Crystal; Symmetry; Case; Theory; Remark; Result
ZnO; -; Rh substituting for Zn, charge +1, spin 1, about C3v symmetry, nucleus: O with 3 Zn at 1.98 Å and 1 Rh at 2.08 Å, 2.08 Å from the atom with the most spin; DFT-HSE06; -; "¹⁷O Fermi contact term 0.94 MHz; electron–nuclear dipolar coupling constant T for ¹⁷O (A∥ = A_iso + 2T) 1.12 MHz; eQV_zz/h at the ¹⁷O nucleus -2.69 MHz; quadrupolar asymmetry parameter η_Q 0.00; spin density integrated over the atom's Voronoi cell -0.024 electrons; integrated p spin density inside the atomic PAW sphere -0.020 electrons"
monoclinic HfO2; -; Bi substituting for Hf, charge 0, spin 1/2, about C1 symmetry, nucleus: O with 3 Hf at 2.11 to 2.24 Å and 1 Bi at 2.33 Å, 2.33 Å from the atom with the most spin; DD-PBE0 on HSE06 geometries; this charge is never the stable one; "¹⁷O Fermi contact term -30.0 MHz; electron–nuclear dipolar coupling constant T for ¹⁷O (A∥ = A_iso + 2T) -10.7 MHz; eQV_zz/h at the ¹⁷O nucleus -1.95 MHz; spin density integrated over the atom's Voronoi cell 0.067 electrons"
corundum (Al2O3); -; C substituting for Al neighboring C substituting for O, charge 0, spin 1/2, about C1 symmetry, nucleus: O with 1 C at 1.37 Å and 3 Al at 2.00 to 2.16 Å, 2.36 Å from the atom with the most spin; r2SCAN on HSE06 geometries; in a test radical the isotropic part was over 25% off the all-electron value; "¹⁷O Fermi contact term -15.8 MHz; electron–nuclear dipolar coupling constant T for ¹⁷O (A∥ = A_iso + 2T) -6.43 MHz"
β-Ga2O3; C2/m; Be on Ga's site next to a vacancy of Ga, charge -1, spin 1/2, on the Ga site with 4 O at a mean 1.84 Å and the Ga site with 6 O at a mean 2.00 Å, about C1 symmetry, nucleus: O with 1 O at 1.30 Å and 1 Ga at 2.20 Å, with the most spin; DD-PBE0 on HSE06 geometries; "this charge is never the stable one; the ground state is unsure"; "¹⁷O Fermi contact term -47.4 MHz; electron–nuclear dipolar coupling constant T for ¹⁷O (A∥ = A_iso + 2T) -90.3 MHz; eQV_zz/h at the ¹⁷O nucleus 15.5 MHz; spin density integrated over the atom's Voronoi cell 0.517 electrons"